DFT (PBE) gives the (010) surface of CoNiAs2 (space group Pnnm) (12.5 Å film) a mean nearest-neighbor separation of 2.349 Å, a slab thickness d between the centres of the outermost atoms of 11.20 Å and a minimum interatomic distance of 2.298 Å.
DFT (PBE) predicts that the (010) surface of Hf2WTiC4 (space group C2/m) (7.9 Å film) has a mean nearest-neighbor separation of 2.114 Å, a slab thickness d between the centres of the outermost atoms of 6.430 Å and a minimum interatomic distance of 2.014 Å.
PBE+D3(BJ) predicts that a sheet of Ga2TeSe (space group R3m) (3 layers) has a mean nearest-neighbor separation of 2.518 Å, a thickness t measured between outermost atomic centres of 21.09 Å and an average interlayer spacing of 8.088 Å.
DFT (PBE) gives TiHfSi<sub>4</sub>(001) (space group #13) (9.1 Å film) a mean nearest-neighbor separation of 2.530 Å, a slab thickness d between the centres of the outermost atoms of 7.933 Å and a minimum interatomic distance of 2.407 Å.
DFT (PBE) predicts that the (10-10) surface of wurtzite ZnO (space group P63mc) (14.2 Å film) has a mean nearest-neighbor separation of 1.952 Å, a slab thickness d between the centres of the outermost atoms of 12.28 Å and a minimum interatomic distance of 1.863 Å.
DFT (PBE) predicts that chalcopyrite silver selenogallate(110) (8.6 Å film) has a mean nearest-neighbor separation of 2.461 Å, a slab thickness d between the centres of the outermost atoms of 7.506 Å and a minimum interatomic distance of 2.343 Å.
DFT (PBEsol) gives Al<sub>3</sub>InSc<sub>2</sub>N<sub>6</sub>(10-10) (space group #157) (9.8 Å film) a mean nearest-neighbor separation of 1.913 Å, a slab thickness d between the centres of the outermost atoms of 8.530 Å and a minimum interatomic distance of 1.814 Å.
DFT (PBE) gives the (110) surface of Fe3Ni2 (space group I4/mmm) (3.5 Å film) a mean nearest-neighbor separation of 2.431 Å, a slab thickness d between the centres of the outermost atoms of 1.733 Å and a minimum interatomic distance of 2.405 Å.
DFT (PBEsol) gives AlGa<sub>2</sub>SbAs<sub>2</sub>(100) (space group #44) (8.3 Å film) a mean nearest-neighbor separation of 2.486 Å, a slab thickness d between the centres of the outermost atoms of 6.829 Å and a minimum interatomic distance of 2.434 Å.
PBE+D3(BJ) gives an ultrathin sheet of ZrSSe (space group #156) (2 layers) a mean nearest-neighbor separation of 2.601 Å, a thickness t measured between outermost atomic centres of 8.966 Å and an average interlayer spacing of 5.911 Å.
DFT (PBEsol) predicts that Ta<sub>2</sub>Se(100) (space group #129) (5.0 Å film) has a mean nearest-neighbor separation of 2.578 Å, a slab thickness d between the centres of the outermost atoms of 3.837 Å and a minimum interatomic distance of 2.527 Å.
DFT (PBE) predicts that SnGe(10-10) (space group #194) (7.1 Å film) has a mean nearest-neighbor separation of 2.877 Å, a slab thickness d between the centres of the outermost atoms of 5.830 Å and a minimum interatomic distance of 2.869 Å.
DFT (PBEsol) gives an ultrathin sheet of BiSb<sub>3</sub>Te<sub>4</sub>Se<sub>2</sub> a mean nearest-neighbor separation of 2.870 Å, a thickness t measured between outermost atomic centres of 7.535 Å, a unit-cell parameter a of 4.189 Å, a lattice parameter b of 7.251 Å, a mean interatomic distance between tellurium and its 3 nearest neighbouring atoms of 3.063 Å and a mean interatomic distance between selenium and its 3 nearest neighbouring atoms of 2.815 Å.
DFT (PBE) gives the (001) surface of rock-salt ScN (space group Fm-3m) (4.5 Å film) a mean nearest-neighbor separation of 2.132 Å, a slab thickness d between the centres of the outermost atoms of 2.135 Å and a minimum interatomic distance of 2.132 Å.
DFT (PBEsol) predicts that a (110) film of ScAg (about 10 Å thick, with Li for the outermost Sc) has a mean nearest-neighbor separation of 2.792 Å, a thickness t measured between outermost atomic centres of 6.819 Å and a distance from a substituted site to the nearest host atom in the film of 2.800 Å.
DFT (PBE) predicts that the (10-10) surface of WAs (space group P63mc) (10.5 Å film) has a mean nearest-neighbor separation of 2.538 Å, a slab thickness d between the centres of the outermost atoms of 8.415 Å and a minimum interatomic distance of 2.498 Å.
rev-vdW-DF2 predicts that an ultrathin sheet of B<sub>2</sub>CSe (space group #160) (3 layers) has a mean nearest-neighbor separation of 1.745 Å, a thickness t measured between outermost atomic centres of 14.69 Å and an average interlayer spacing of 5.933 Å.
DFT (PBEsol) predicts that the (11-20) surface of GaAlPSb (space group P3m1) (4.1 Å film) has a mean nearest-neighbor separation of 2.376 Å, a slab thickness d between the centres of the outermost atoms of 3.005 Å and a minimum interatomic distance of 2.288 Å.
DFT (PBE) predicts that an ultrathin sheet of MoW<sub>2</sub>Te<sub>3</sub>Se<sub>3</sub> has a mean nearest-neighbor separation of 2.605 Å, a thickness t measured between outermost atomic centres of 3.742 Å, a unit-cell parameter a of 3.435 Å, a lattice parameter b of 17.80 Å and a mean interatomic distance between tellurium and its 3 nearest neighbouring atoms of 2.726 Å.
DFT (PBEsol) gives a (001)-oriented slab of Pd<sub>2</sub>Co<sub>3</sub> (about 8 Å thick ({210} on the underlying cubic axes), with Ni for the outermost Pd) a mean nearest-neighbor separation of 2.358 Å, a thickness t measured between outermost atomic centres of 6.693 Å and a distance from a substituted site to the nearest host atom in the film of 2.288 Å.
rev-vdW-DF2 gives an ultrathin sheet of germanium(II) sulfide (space group #160) (2 layers) a mean nearest-neighbor separation of 2.424 Å, a thickness t measured between outermost atomic centres of 6.004 Å and an average interlayer spacing of 4.644 Å.
DFT (PBE) gives CoMo<sub>2</sub>S<sub>4</sub>(100) (space group #12) (16.9 Å film) a mean nearest-neighbor separation of 2.299 Å, a slab thickness d between the centres of the outermost atoms of 15.90 Å and a minimum interatomic distance of 2.202 Å.
PBE+D3(BJ) gives an ultrathin sheet of W<sub>3</sub>S<sub>5</sub>Te (space group #8) (2 layers) a mean nearest-neighbor separation of 2.439 Å, a thickness t measured between outermost atomic centres of 9.969 Å and an average interlayer spacing of 6.392 Å.
DFT (PBE) gives the (001) surface of TiGeSi (space group C2/c) (8.7 Å film) a mean nearest-neighbor separation of 2.534 Å, a slab thickness d between the centres of the outermost atoms of 6.971 Å and a minimum interatomic distance of 2.442 Å.
DFT (PBE) gives the (11-20) surface of CdScInO4 (space group R3m) (7.0 Å film) a mean nearest-neighbor separation of 2.083 Å, a slab thickness d between the centres of the outermost atoms of 5.770 Å and a minimum interatomic distance of 1.923 Å.
PBE+D3(BJ) predicts that an ultrathin sheet of germanium disulphide (space group #137) (4 layers) has a mean nearest-neighbor separation of 2.248 Å, a thickness t measured between outermost atomic centres of 19.19 Å and an average interlayer spacing of 5.446 Å.
DFT (PBEsol) predicts that a (010)-oriented surface of ordered In0.5Ga0.25Al0.25As0.75P0.25 (space group Cm) (4.1-Å-thick slab) has a mean nearest-neighbor separation of 2.412 Å, a slab thickness d between the centres of the outermost atoms of 2.929 Å and a minimum interatomic distance of 2.323 Å.
DFT (PBE) gives Ti<sub>2</sub>GeSi<sub>3</sub>(100) (space group #5) (6.4 Å film) a mean nearest-neighbor separation of 2.558 Å, a slab thickness d between the centres of the outermost atoms of 4.528 Å and a minimum interatomic distance of 2.521 Å.
DFT (PBE) gives L12 PdFe<sub>3</sub>(111) (space group #221) (8.6 Å film) a mean nearest-neighbor separation of 2.589 Å, a slab thickness d between the centres of the outermost atoms of 6.524 Å and a minimum interatomic distance of 2.564 Å.
DFT (PBEsol) predicts that MgKAs(11-20) (space group #186) (4.5 Å film) has a mean nearest-neighbor separation of 2.697 Å, a slab thickness d between the centres of the outermost atoms of 4.814 Å and a minimum interatomic distance of 2.476 Å.
DFT (PBEsol) gives L11 CuNi(10-10) (5.7 Å film) a mean nearest-neighbor separation of 2.410 Å, a slab thickness d between the centres of the outermost atoms of 4.789 Å and a minimum interatomic distance of 2.349 Å.
DFT (PBE) gives WGeSi(100) (space group #107) (6.6 Å film) a mean nearest-neighbor separation of 2.594 Å, a slab thickness d between the centres of the outermost atoms of 5.218 Å and a minimum interatomic distance of 2.539 Å.